Computed values

URuIn5 [P4/mmm] by LDA (VWN) (remark: not the ground state) → computed band gap 0.0 eV
Cs2N3I [P4/mbm], on the lattice of Cs2N3Br by GGA-PBEsol → computed smallest direct gap 3.972 eV
tetragonal CdMoIr₂ [P4/mmm, tetragonal] by GGA-PBEsol → elastic constant C13 173.6 GPa, elastic constant C33 330.3 GPa, elastic constant C44 118.7 GPa, Poisson's ratio (Hill average) 0.292, longitudinal speed of sound in a polycrystal 4.937 km/s, transverse speed of sound in a polycrystal 2.676 km/s
Zn8Ag [I4/mmm] by GGA-PBEsol → volume 14 Å³ per atom
cubic KBaP [F4̄3m, cubic], (110) in-plane biaxial strain of +1.2% by r²SCAN (remark: doubtful) → hole mass (harmonic mean over directions) 1.402 m_e
rhombohedral Mn₂Co₃ [R3̄m, rhombohedral] by r²SCAN → magnetic moment 2.5 μB per atom
tetragonal Sc₄IrCo₃ [P4/mmm, tetragonal] by SevenNet-l3i5 (machine-learned potential) → bulk modulus 136 GPa
W3Mo2Ru3 [Pm], at 15 GPa by GGA-PBEsol → volume 14 Å³ per atom
Li2MgSnS4 [Pc] by GGA-PBEsol → computed band gap 2.5 eV
GdCoSn2 [Cmmm] by r²SCAN → density of states within about 0.2 eV of the Fermi level 0.512 states/eV per atom, spin polarisation near the Fermi level 1.27 %, largest spin moment on one atom 6.827 μB
monoclinic HfTi₇B₄N₄ [Cm, monoclinic], in the HfSn₇B₄N₄ lattice by r²SCAN (remark: doubtful: a control may not isolate what it is meant to, or may not be quite as described) → mean distance to the nearest neighbour 2.022 Å, mean distance from the Ti site to its first shell of neighbours 2.222 Å
Hf3Nb2Pt [Cmmm] by r²SCAN → density 13.33 g/cm³, mean distance to the nearest neighbour 2.883 Å, lattice constant a 4.664 Å, lattice constant b 14.17 Å, lattice constant c 3.454 Å, mean distance from the Hf site to its first shell of neighbours 3.071 Å
hexagonal SrZnSn [P6̄m2, hexagonal] by MACE-MPA-0 (machine-learned potential) → shear modulus (Hill average) 24.58 GPa, Young's modulus (Hill average) 60.31 GPa, elastic constant C11 91.32 GPa, elastic constant C12 36.06 GPa, elastic constant C13 15.84 GPa, elastic constant C33 43.68 GPa
tetragonal Sc₃O₄Br [P4/mmm, tetragonal], in the Lu₃O₄Br lattice by PBE0-1/3 → computed band gap 5.0 eV
hexagonal Hf₃Zr₃GeSi₂ [P6̄2m, hexagonal], (112̄0) in-plane biaxial strain of +0.5% by r²SCAN → lattice constant a 7.402 Å, lattice constant c 3.752 Å, density 8.788 g/cm³, mean distance to the nearest neighbour 2.782 Å, shortest distance from Si to its first shell of neighbours 2.764 Å, longest distance from Si to its first shell of neighbours 2.933 Å
CdSiH6 [R-3] by HSE (remark: doubtful) → computed band gap 0.6 eV